DFT results

When lithium cadmium borate (P-1) is calculated with r2SCAN+D4, the calculated bandgap is 3.14 eV.
When AlNaSe2 (I4/mcm) is calculated with GW (G₀W₀@r2SCAN), the calculated bandgap is 3.75 eV.
When BaGaPdSr (R3m) is calculated with N12-SX, the calculated bandgap is 0.00 eV.
We ran HISS on AgLaOSe (100) (P4/nmm) (film thickness 4.1 Å) and found that its calculated bandgap is 2.31 eV.
We ran PBEsol+DMFT on La2NiO6Ti (010) (P21/c) (film thickness 5.5 Å) and found that its calculated bandgap is 3.24 eV.
When the (100) surface of LaCuIn2 (Cmcm) (9.0 Å film) is calculated with HISS, the calculated bandgap is 0.00 eV.
When AgCdRbSe2 (I-4m2) is calculated with sX-LDA, the calculated bandgap is 1.35 eV.
We ran r²SCAN on Cu2InNi (Cmcm) and found that its calculated bandgap is 0.00 eV.
We ran HSE on Bi3S4SbSc8 (Fmm2) and found that its calculated bandgap is 0.00 eV.
We ran HISS on AgCo2Cu (100) (I4/mmm) (film thickness 8.9 Å) and found that its calculated bandgap is 0.00 eV.
We ran r²SCAN on Ba5NbO15Ta3 (P3m1) and found that its calculated bandgap is 3.61 eV.
We ran r²SCAN on Ag2CuO (C2/m) and found that its calculated bandgap is 0.00 eV.
We ran HSE on MgMoZr2 (P4/mmm) and found that its calculated bandgap is 0.00 eV.
We ran HSE on IrNaS2 (10-10) (P-3m1) (film thickness 6.3 Å) and found that its calculated bandgap is 1.06 eV.
When AsIn2P (Pmn21) is calculated with optB86b-vdW, the calculated bandgap is 0.00 eV.
We ran r²SCAN on In3S4Se2Y3 (P1) (remark: doubtful: this method may have relaxed the cell to another structure than the given one) and found that its calculated bandgap is 1.51 eV.